- TiNbW2Al12 (space group Pmmm), +1% uniaxial strain along [100]: r²SCAN longest Al–neighbour distance in the first coordination sphere 2.863 Å, mean transverse strain ε_trans -0.287 %
- tetragonal B1 C1 Co2 Rh2 Y4 (space group #139), -1.5% uniaxial deformation along [001]: HSE (remark: doubtful) energy difference ΔE with respect to the unstrained lattice 3.789 meV/atom, σ (uniaxial, tension positive) -4.618 GPa
- Li12As2BiP (space group Imm2), -2.4% uniaxial strain along [010]: r²SCAN volume per atom 16 Å³/atom
- EuAgTeF (space group P4/nmm): SevenNet-0 (machine-learned potential) elastic stiffness c44 18.39 GPa, isotropic Poisson ratio (VRH) 0.354, aggregate compressional wave velocity VP 3.195 km/s, speed of sound (shear waves, polycrystal) 1.519 km/s, Debye temperature from elastic constants 180.1 K